reaction Ir(CH2CHCHCH2)(Cp)* + H* → Ir(CH2CHCHCH2)* + CpH* on Ir(100) / harmonic transition-state theory on optB88-vdW//rev-vdW-DF2 (remark: the same calculation in rev-vdW-DF2 missed its lab check on barriers; the path may rise further; only an estimate, as no saddle converged) / log10(kf/s⁻¹) at 200 °C, per site at unit coverages 4.6 / log10(kf/s⁻¹) at 300 °C, per site at unit coverages 5.9 / log10(kf/s⁻¹) at 400 °C, per site at unit coverages 6.9 / log10 of the reverse rate constant in s⁻¹ at 300 °C, per site at unit coverages -23.8